Simulation summary

r2SCAN+U predicts that BaFeAlO4 (C2) has a net spin moment of 0.0 μ_B/atom.

r2SCAN+rVV10 predicts that ordered Cd0.5Zn0.5Cl2 (P2_1/m) has a net spin moment of 0.0 μ_B/atom.

r2SCAN+U gives LiFeAsO4 (Imma) a net spin moment of 0.0 μ_B/atom.

r2SCAN predicts that CsAgO (P-6m2) has a net spin moment of 0.0 μ_B/atom.

r2SCAN+rVV10 gives Cs2TiS4 (Cmcm) a net spin moment of 0.0 μ_B/atom.

PBE predicts that Ba2TiO4 (P21/m) has a net spin moment of 0.0 μ_B/atom.

PBE gives V2Rh3PtGe2 (P-4m2) a net spin moment of 0.0 μ_B/atom.

r2SCAN+U+rVV10 predicts that Rb2CoI4 (P2_1/m) has a net spin moment of 0.0 μ_B/atom.